Computed values

Ba3In2O5Se (P4/mmm) by LDA → formation energy -2.32 eV/atom
Nb3VZn2C2 (P3m1, trigonal) by WC (remark: doubtful: it includes the strain energy of another functional's geometry) → formation energy -0.40 eV/atom
ScPtCoIn (F-43m, cubic) by PBEsol → formation energy -0.60 eV/atom
NbCo3Al2 (P4/mmm, tetragonal) by LDA → formation energy -0.51 eV/atom
AgCu6In (P-6m2) by PET-OMAD-S (machine-learned potential) → formation energy 0.04 eV/atom
KNaS (Pnma) by SCAN+rVV10 (remark: doubtful: it includes the strain energy of another functional's geometry) → formation energy -1.05 eV/atom
KNaAu2Te2 (Amm2, orthorhombic) by r2SCAN+D3(BJ) → formation energy -0.63 eV/atom
barium aluminum tantalate (Fm-3m, cubic) by LDA → formation energy -3.48 eV/atom